1. ferroelectric o-phase (Pca21) Hf0.5Zr0.5O2 (001) layer between two grounded Pd (111) contacts, 8 cation layers thick, ordered alloy, fcc Pd strained to match the film, abrupt interfaces, single domain, polarization relative to cubic fluorite: PBEsol with a finer k-mesh on r2SCAN+rVV10 geometries (remark: the same calculation in HSE06 missed its lab check; the electrode is strained by up to 5.4%) Schottky barrier for holes Φ_Bp (P toward the contact) 1.34 eV